DFT results

Calculations on the reaction BH3 → BH2* + H* (dissociative adsorption) on bare Cu(111) (0.88 nm² cell) with r2SCAN+rVV10 yield a TS bond length of the B–H bond that is cleaved of 1.94 Å and a lower bound on ν‡ (imaginary mode, absolute value) of 638 cm-1.